Computed values

A Sn interstitial in Ge-I (in the lowest-lying minimum on its diffusion path) was studied in r²SCAN (remark: a rival form or path lies close; this method missed its lab check), where its lowest principal elastic dipole moment at charge +2 and E_F = E_v (positive sign: defect expands the lattice) equals 15.1 eV, its intermediate principal value of the elastic dipole tensor (positive = expansive) for charge state +2, Fermi level at the VBM equals 16.1 eV and its largest elastic dipole eigenvalue at charge +2, Fermi energy at the valence-band maximum (positive if the lattice expands) equals 16.4 eV.

Within DD-r2SCAN, Li on Al's site in alpha-Al2O3 [R-3c] (in its lowest form at each charge) (remark: the supercell may bias an open shell's anisotropy; not checked against measurements) is found to have a lowest principal elastic dipole moment at charge -1 and E_F = E_v (positive sign: defect expands the lattice) of 0.8 eV, an intermediate principal value of the elastic dipole tensor (positive = expansive) for charge state -1, Fermi level at the VBM of 10.0 eV and a largest elastic dipole eigenvalue at charge -1, Fermi energy at the valence-band maximum (positive if the lattice expands) of 10.6 eV.

Within r²SCAN, C on N's site next to a vacancy of N in wurtzite AlN [P63mc] (in the lowest form on its migration path) (remark: a rival form or path lies close; not checked against measurements) is found to have a lowest principal elastic dipole moment at charge +2 and E_F = E_v (positive sign: defect expands the lattice) of 10.7 eV, an intermediate principal value of the elastic dipole tensor (positive = expansive) for charge state +2, Fermi level at the VBM of 11.1 eV and a largest elastic dipole eigenvalue at charge +2, Fermi energy at the valence-band maximum (positive if the lattice expands) of 22.8 eV.

Si-site P adjacent to a missing O atom in tetragonal HfSiO4 [I4_1/amd, no. 141] (most favourable atomic arrangement for each defect charge) was studied in HSE (remark: not checked against measurements), where its lowest principal elastic dipole moment at charge -3 and E_F = E_v (positive sign: defect expands the lattice) equals 0.4 eV, its intermediate principal value of the elastic dipole tensor (positive = expansive) for charge state -3, Fermi level at the VBM equals 15.1 eV and its largest elastic dipole eigenvalue at charge -3, Fermi energy at the valence-band maximum (positive if the lattice expands) equals 24.7 eV.

Ir on Si's site in diamond cubic Si [Fd-3m] (in its lowest form at each charge) was studied in HSE (remark: the spin is unsure), where its lowest principal elastic dipole moment at charge -1 and E_F = E_v (positive sign: defect expands the lattice) equals -8.3 eV, its intermediate principal value of the elastic dipole tensor (positive = expansive) for charge state -1, Fermi level at the VBM equals -7.2 eV and its largest elastic dipole eigenvalue at charge -1, Fermi energy at the valence-band maximum (positive if the lattice expands) equals 7.7 eV.

Within DD-r2SCAN, a Ga-on-N antisite defect in alpha-GaN (most favourable atomic arrangement for each defect charge) (remark: not checked against measurements) is found to have a lowest principal elastic dipole moment at charge 0 (positive sign: defect expands the lattice) of 20.0 eV, a P_2 (q = 0), elastic dipole tensor eigenvalue with P_1 ≤ P_2 ≤ P_3 (positive for expansion) of 20.0 eV and a maximum eigenvalue of the elastic dipole tensor P_ij for q = 0 (positive = expansive) of 30.7 eV.

Within DD-r2SCAN, O-site C adjacent to Hf-site Si in baddeleyite-type HfO2 (most favourable atomic arrangement for each defect charge) (remark: not checked against measurements) is found to have a lowest principal elastic dipole moment at charge -2 and E_F = E_v (positive sign: defect expands the lattice) of -12.0 eV, an intermediate principal value of the elastic dipole tensor (positive = expansive) for charge state -2, Fermi level at the VBM of 8.7 eV and a largest elastic dipole eigenvalue at charge -2, Fermi energy at the valence-band maximum (positive if the lattice expands) of 18.8 eV.

La-site Sc in hexagonal La2O3 [P-3m1, no. 164] (most favourable atomic arrangement for each defect charge) was studied in DD-r2SCAN (remark: not checked against measurements), where its lowest principal elastic dipole moment at charge 0 (positive sign: defect expands the lattice) equals -8.0 eV, its P_2 (q = 0), elastic dipole tensor eigenvalue with P_1 ≤ P_2 ≤ P_3 (positive for expansion) equals -8.0 eV and its maximum eigenvalue of the elastic dipole tensor P_ij for q = 0 (positive = expansive) equals -2.1 eV.